crystal, space group, system, functional, result
Cr3Ti2Hf2N7, No. 160, at a pressure of 12 GPa, vdW-DF, N(E) within ~0.4 eV of EF 0.296 states/eV per atom; spin polarization P close to the Fermi level -32.58 %; maximum spin magnetic moment on a single atom 2.143 μB
ordered Rb2.5Li0.5Sb0.5As0.5, No. 160, -, r2SCAN, me* 0.18 m₀
Al4Ni5Mo, No. 123, +0.5% equibiaxial strain in (001), HSE06, N(E) within ~0.2 eV of EF 0.369 states/eV per atom
PbFeRuZr, No. 216, -, vdW-DF-C09, elastic tensor component C44 94.70 GPa; polycrystalline Poisson's ratio ν (Hill average) 0.302; isotropic aggregate VP 5.164 km s⁻¹; S-wave velocity of the polycrystalline material 2.752 km s⁻¹; Debye characteristic temperature from elastic data 359.9 K